SiF₄ adsorbed on silanol-terminated α-cristobalite SiO₂(101), 4.9 single (non-geminal) silanols per nm², coverage 0.61 per nm², intact | r2SCAN+rVV10 (remark: this method missed its lab check) | E_slab+ads − E_slab − E_ads,free: -0.36 eV
MoOF4 adsorbed on Mo(110) precovered with 10.7 H per nm², 1.12 nm² cell | RPBE//rev-vdW-DF2 (remark: the same calculation in rev-vdW-DF2 missed its lab check on clean surfaces) | chemisorption or physisorption energy (negative if bound): -1.34 eV
HNMe2 adsorbed on bare rutile TiO2(110), coverage 0.87 per nm², intact | rev-vdW-DF2//r2SCAN+rVV10 (remark: depends on the slab's thickness) | E_slab+ads − E_slab − E_ads,free: -1.59 eV
AlEt3 adsorbed on bare Ir(111), coverage 0.98 per nm², intact | rev-vdW-DF2 (remark: the same calculation in r2SCAN+rVV10 missed its lab check; partly dissociated, with a bond stretched by over 18%; counts from the monomer, though the vapour can be largely dimers) | E_slab+ads − E_slab − E_ads,free: -2.87 eV
PCl3 adsorbed on Ru(0001), with a full layer of H in fcc hollows, coverage 0.99 per nm², intact | vdW-DF2 (remark: not checked against measurements) | E_slab+ads − E_slab − E_ads,free: -0.15 eV
Zr(MeCp)2Me(OMe) adsorbed on hydroxylated α-Al2O3(0001), with 15.3 bridging OH per nm², coverage 0.73 per nm², intact | r2SCAN+rVV10 (remark: not checked against measurements) | E_slab+ads − E_slab − E_ads,free: -1.01 eV
amorphous HfO₂ bearing 6.7 OH per nm², with adsorbed RuO₄, coverage 0.84 per nm², intact | r2SCAN+rVV10 (remark: not checked against measurements; the gap nearly closes, so it's sensitive to the cell and method; one small patch, and a learned potential made the glass) | E_slab+ads − E_slab − E_ads,free: -0.91 eV
Rh(acac)(cod) adsorbed on Rh(111) precovered with 5.7 NH per nm², 1.57 nm² cell, acac: acetylacetonate, cod: 1,5-cyclooctadiene | optB88-vdW//rev-vdW-DF2 (remark: the same calculation in rev-vdW-DF2 missed its lab check on clean surfaces) | chemisorption or physisorption energy (negative if bound): -1.59 eV
SiMe3Cl adsorbed on bare monoclinic ZrO2(-111), coverage 0.75 per nm², intact | RPA+rSE@PBEsol//r2SCAN+rVV10 (remark: not checked against measurements; at best metastable, as a reacted form is lower in r2SCAN+rVV10) | E_slab+ads − E_slab − E_ads,free: -0.85 eV
NF₃ on 1 ML OH-capped 4H-SiC(0001) (one OH atop each top Si), coverage 1.02 per nm², intact | ωB97M-V//r2SCAN+rVV10 (remark: not checked against measurements; an idealized termination) | E_slab+ads − E_slab − E_ads,free: -0.21 eV
CH3NCH2 adsorbed on Si-terminated TiSi(210) (axes b < c < a) | r2SCAN+rVV10//rev-vdW-DF2 (remark: the same calculation in rev-vdW-DF2 missed its lab check) | chemisorption or physisorption energy (negative if bound): -1.78 eV | formation energy w.r.t. CH₄(g) + NH₃(g) + H₂(g): 1.71 eV
SiI₃CH₂CHCH₂ on Si-terminated CoSi₂(111) | rev-vdW-DF2 (remark: this method missed its lab check) | chemisorption or physisorption energy (negative if bound): -0.94 eV | formation energy relative to CH₄(g), SiH₄(g), HI(g) and H₂(g): -0.14 eV
trisilylamine adsorbed on W(110), with half a layer of O in threefold hollows (2×1), coverage 0.88 per nm², intact | r2SCAN+rVV10 (remark: not checked against measurements; at best metastable, as a reacted form is lower in r2SCAN+rVV10) | E_slab+ads − E_slab − E_ads,free: -0.99 eV
acetic acid adsorbed on AlN(0001), with NH2 on three in four of the top Al atoms and NH3 on the rest, coverage 1.00 per nm², intact | HSE06-D3//r2SCAN+rVV10 (remark: not checked against measurements; the slab has an unscreened polarization field; at best metastable, as a reacted form is lower in r2SCAN+rVV10) | E_slab+ads − E_slab − E_ads,free: -0.60 eV
Sn(NMe2)4 adsorbed on Si(110), with one H on each top Si atom, coverage 0.80 per nm², intact | rev-vdW-DF2//r2SCAN+rVV10 (remark: not checked against measurements) | E_slab+ads − E_slab − E_ads,free: -0.56 eV
GaMe3 adsorbed on a free sheet of graphene, coverage 0.77 per nm², intact | r2SCAN+rVV10 (remark: not checked against measurements) | E_slab+ads − E_slab − E_ads,free: -0.50 eV
Ni(PF₃)₄ on Al/Ni-terminated NiAl(110) | r2SCAN+rVV10//rev-vdW-DF2 (remark: the same calculation in rev-vdW-DF2 missed its lab check) | chemisorption or physisorption energy (negative if bound): -0.52 eV | ΔE_f [Ni(s), HF(g), PH₃(g), H₂(g) reference]: -8.75 eV
CO₂ on a tetragonal MoSi₂(110) surface terminated by both Mo and Si atoms | RPBE//rev-vdW-DF2 (remark: the same calculation in rev-vdW-DF2 missed its lab check) | chemisorption or physisorption energy (negative if bound): -0.01 eV | formation energy w.r.t. H₂O(g) + CH₄(g) + H₂(g): 2.01 eV
2,3-dimethyl-1,3-butadiene adsorbed on bare Cu(111), coverage 1.14 per nm², intact | vdW-DF2 (remark: the same calculation in r2SCAN+rVV10 missed its lab check) | E_slab+ads − E_slab − E_ads,free: -0.39 eV
acetone adsorbed on TiN(111), with a full layer of O in the places of the next N, and H on one O in three, coverage 1.08 per nm², intact | r2SCAN+rVV10 (remark: not checked against measurements; an idealized termination) | E_slab+ads − E_slab − E_ads,free: -0.69 eV
atomic F adsorbate on the Mo₃Si(110) surface with Si termination | rev-vdW-DF2 (remark: this method missed its lab check) | chemisorption or physisorption energy (negative if bound): -5.09 eV | energy of formation from HF(g) and H₂(g): -1.20 eV
Hf(NEtMe)4 adsorbed on Si0.5Ge0.5(100)-(2×1), with one H on each dimer atom, coverage 0.41 per nm², intact | rev-vdW-DF2//r2SCAN+rVV10 (remark: not checked against measurements; one random arrangement of the alloy) | E_slab+ads − E_slab − E_ads,free: -0.68 eV
SiH4 adsorbed on bare monoclinic WO3(001), coverage 0.92 per nm², intact | ωB97M-V//r2SCAN+rVV10 (remark: not checked against measurements; at best metastable, as a reacted form is lower in r2SCAN+rVV10) | E_slab+ads − E_slab − E_ads,free: -0.48 eV